Calculated properties

When the band of the symmetric C-H stretch of CH3 bonded to C (4 modes per cell) at the reacting site after the step Si-H* + Ir(acac)3 → Si-Ir(acac)2* + Hacac on Si(100)-(2×1) with the dangling bond of each dimer atom saturated by H (in-plane cell area of 1.2 nm²) is calculated with PBEsol (remark: not checked against measurements; the product may have lower forms), the infrared intensity (per cell, field normal to the surface) is 3.9 km/mol.

When the reaction Al(hfac)Cl2* → AlCl2* + hfac* on Al/Cu-terminated θ-CuAl2(101) (hfac: hexafluoroacetylacetonate) is calculated with harmonic transition-state theory on optB88-vdW//rev-vdW-DF2 (remark: the same calculation in rev-vdW-DF2 missed its lab check on barriers; the surface itself rearranges; DFT didn't follow the whole path), the log10 of the forward rate constant in s⁻¹ (200 °C) is 2.1, the log10 of the forward rate constant in s⁻¹ (300 °C) is 4.0, the log10 of the forward rate constant in s⁻¹ (400 °C) is 5.4 and the log10 of the backward rate constant in s⁻¹ (300 °C, per site at unit coverages) is 8.0.

We ran HSEsol on a B–Al defect pair (B$_{\mathrm{Si}}$–Al$_{\mathrm{Si}}$) in zircon-type HfSiO$_4$ (lowest-energy structure taken separately for each charge) (remark: not checked against measurements) and found that its relaxation volume (charge 0) is 3.1 Å³, its slope of the formation energy with tensile biaxial strain in the (001) plane (charge 0) is -1 meV/%, its slope of the formation energy with tensile strain under uniaxial stress along [100] (charge 0, minimum over orientations) is -61 meV/% and its slope of the formation energy with tensile strain under uniaxial stress along [100] (charge 0, maximum over orientations) is 60 meV/%.

We ran rev-vdW-DF2 on Cl/InP(110) (single adatom, bare surface) (remark: the same calculation in r2SCAN+rVV10 missed its lab check on barriers) and found that its hopping diffusion barrier in the easiest direction is 0.237 eV.

We ran DD-PBE0 on interstitial H in amorphous In-Si-O with an In/Si atomic ratio of 14/1 (sample #4 (152 atoms), Fermi level at the CBM, relative to ½H$_2$) (remark: a learned potential made the glass; the activation energy is too high, to judge by measurements on In-Ga-Zn oxides) and found that its lowest formation energy plus long-range migration barrier (charge +1) is 0.06 eV.

When substitutional As on the Al site near the interface of Al$_2$O$_3$ on cation-terminated In$_{0.5}$Ga$_{0.5}$As(001) (3.2 Å into the amorphous Al2O3 from interface 1, the upper cation-terminated (001) face of In0.5Ga0.5As against Al2O3, at a site bonded to 4 O) is calculated with HISS (remark: one site in one model; one charge is only metastable; not converged with the cell's size; the same calculation in HSE06 missed its lab check), the transition level above valence band of In0.5Ga0.5As (+1/0) is -1.11 eV.

When the reaction Ru(CH2CHCHCH2)(PhEt)* + O* → Ru(cyclo[C(CHCH3)CHCHCHCHCH])(CH2CHCHCH2)* + OH* on Ru(0001) precovered with 7.5 O per nm² (1.59 nm² cell, PhEt: ethylbenzene) is calculated with harmonic transition-state theory on RPBE//rev-vdW-DF2 (remark: an adsorbate's ring lies on the surface, and has nearly left its metal; an adsorbed state may be short-lived; the barrier may be far too high, as the path may not begin at the reactant's lowest pose; the barrier may be too low, as DFT didn't follow the whole path; may be too fast, as any rise to the separated fragments isn't counted), the log10 of the forward rate constant in s⁻¹ (200 °C, per site at unit coverages) is -3.4, the log10 of the forward rate constant in s⁻¹ (300 °C, per site at unit coverages) is -0.6 and the log10 of the forward rate constant in s⁻¹ (400 °C, per site at unit coverages) is 1.4.

We ran HISS on Bi on the Zr site (Bi$_{\mathrm{Zr}}$) in monoclinic ZrO$_2$ (overall spin moment 1 μB when the defect charge is 0, 0 μB when it is -1) (remark: one charge is never the lowest (negative U); the host also self-traps holes; such values missed their lab check) and found that its vertical emission energy if radiative (hole capture at charge -1) is 1.35 eV and its vertical photoionization energy (hole release from charge 0) is 3.40 eV.

We ran HSE06-D3(BJ)//r²SCAN+rVV10 with a ωB97M-V cluster correction on the reaction Al-O-H* + Zr(NMe2)4 → Al-O-Zr(NMe2)3* + HNMe2 (next cycle's ligand exchange; following O-H* + AlMe3 → O-AlMe2* + CH4 and then O-AlMe2* + H2O → O-AlMe(OH)* + CH4 and then O-AlMe(OH)* + H2O → O-Al(OH)2* + CH4; the grafted Al is bonded to one O and one OH of the surface) on α-cristobalite SiO$_2$(101) slab with 4.9 single Si–OH groups per square nanometer of surface (in-plane supercell area of 1.63 nm²) (remark: not checked against measurements; other bonds change too; the starting surface has a lower form) and found that its reaction energy (from the separated reactants to the separated products) is -1.26 eV, its reaction energy (from the separated reactants to the adsorbed products, before desorption) is -3.12 eV and its desorption energy of the gaseous product is 1.86 eV.

We ran HSE06 on r²SCAN geometries on an O atom (bonded to 1 Ga and 2 Zn; 3.63 Å from the defect) at an O vacancy (charge 0; the missing O was bonded to 2 In and 2 Zn; nearest metals Zn at 1.8 Å, In at 1.9 Å, Zn at 2.1 Å, In at 2.4 Å and Ga at 3.4 Å) in amorphous In-Ga-Zn oxide (In:Ga:Zn = 4:2:3) (remark: such values missed their lab check; a learned potential made the glass) and found that its quadrupole coupling C_Q of ¹⁷O is 4.72 MHz.

When a Zn atom (bonded to 5 O; 3.77 Å from the defect) at an O vacancy with one H 2.6 Å away (charge -1; as H on metal; the missing O was bonded to 3 In and 1 Zn; the metals nearest to the vacant site are Ga at 1.7 Å, In at 1.7 Å, In at 2.5 Å, In at 2.9 Å and Zn at 3.2 Å) in non-crystalline In–Ga–Zn oxide with [In]:[Ga]:[Zn] = 4:1:1 is calculated with HSE06 on r²SCAN geometries (remark: such values missed their lab check; a learned potential made the glass; metals trap two of the electrons, and in HSE06 such forms are almost never as stable as charge +1), the quadrupole coupling C_Q of ⁶⁷Zn is 14.9 MHz.

We ran LDA on antipolar Pbca-HfO$_2$ with 12.5% of the host cations replaced by gadolinium and 3.12% of the oxygen sites left vacant to compensate (on a (001) polar-phase template at 0% epitaxial strain, in its own energetically favored orientation, one Hf$_{28}$Gd$_4$O$_{62}$ quasirandom configuration) (remark: not checked against measurements) and found that its energy relative to the polar Pca21 film is -1.7 meV per formula unit.

When Si diffusion along the Σ13 (510)[001] symmetric tilt grain boundary in bcc W is calculated with RPBE (remark: the same calculation in r2SCAN missed its lab check), the energy of the substitutional Si above the most stable state of Si there is 0.53 eV, the energy of the pair of substitutional Si and a vacancy on W sites above the most stable state of Si there is 1.49 eV and the energy of the Si interstitial or interstitialcy above the most stable state of Si there is 0.00 eV.

When the AbBcA BaCcB to AbBcA CbAaC sliding transition in a bilayer of α-In$_2$Se$_3$-type In$_2$S$_3$ with the fourfold sides outward (out-of-plane pressure of 1 GPa, stacking labeled bottom to top, anions in uppercase) is calculated with rev-vdW-DF2 (remark: the same calculation in r2SCAN+rVV10 missed its lab check; a layer's own planes slip at some shifts, so it may keep its form only by symmetry), the width of a shear domain wall (Frenkel-Kontorova model) is 2.76 nm.

We ran r²SCAN ΔSCF on r²SCAN+rVV10 geometries on a C atom (in C10H8Mg; bonded to H and 2 C, and to Ta of the surface; one of 2 alike) of reacted MgCp2 (split into C10H8Mg (on Ta) and 2 × H (on Ta)) on bare Ta(110) (coverage 0.81 per nm²) (remark: not checked against measurements; other products may be lower) and found that its core-level C 1s binding-energy shift (relative to C bonded to H, 2 C and Mg in gaseous MgCp2, after adding the adsorbate-free surface's work function) is -1.20 eV, its initial-state part of the C 1s shift (relative to C bonded to H, 2 C and Mg in gaseous MgCp2, after adding the adsorbate-free surface's work function) is 1.61 eV and its final-state (screening) part of the C 1s shift (relative to C bonded to H, 2 C and Mg in gaseous MgCp2, after adding the adsorbate-free surface's work function) is -2.81 eV.

When gaseous TiCpCl3 (name: trichloro(cyclopentadienyl)titanium) is calculated with G0W0@ωB97X-D3(BJ)//ωB97X-D3(BJ) (remark: not checked against measurements), the binding energy of occupied level 7 (counted from the highest, with levels of like energy grouped) is 14.3 eV, the binding energy of occupied level 8 (counted from the highest, with levels of like energy grouped) is 14.6 eV, the binding energy of occupied level 9 (counted from the highest, with levels of like energy grouped) is 14.9 eV, the binding energy of occupied level 10 (counted from the highest, with levels of like energy grouped) is 18.6 eV, the binding energy of occupied level 11 (counted from the highest, with levels of like energy grouped) is 19.1 eV and the binding energy of occupied level 12 (counted from the highest, with levels of like energy grouped) is 23.7 eV.